At the HSE06 hybrid DFT level, Pb3STe2 (space group No. 71) (biaxially strained by -1.5% in the (010) plane) shows a theoretical band gap E_g of 0.9 eV.
According to HSE06 hybrid DFT, Rh4Zn3Sn (space group No. 139) has a theoretical band gap E_g of 0.0 eV.
At the DD-RSH-CAM level, CO2 (space group No. 136) shows a theoretical band gap E_g of 12.0 eV.
At the DFT-LDA level, γ-TiCu (space group P4/nmm) (+1.5% shear strain between [001] and [100]) shows a theoretical band gap E_g of 0.0 eV.
In the lab, unstrained S (Fddd) shows a band gap of 2.65 eV (298 K). According to M05-2X, S (space group P21/c) (-3.6% uniaxial strain along [001]) (remark: doubtful: the k-points may have missed a band edge, or a crossing of bands) has a theoretical band gap E_g of 6.1 eV.
In experiments on unstrained Co (A1, Fm-3m), the band gap is 0 eV (metallic, no gap). At the DFT (PBEsol) level, Co (space group Fm-3m) (-1% uniaxial strain along [001]) shows a theoretical band gap E_g of 0.0 eV.
According to HSE06+D3, PS3F (space group Pc) (+3.6% biaxial strain in the (100) plane, other dimensions held) has a theoretical band gap E_g of 3.5 eV.
At the HSE06 hybrid DFT level, TiSi2O6 (space group No. 5) ([001], [010] shear strain component = +5.4%) shows a theoretical band gap E_g of 6.1 eV.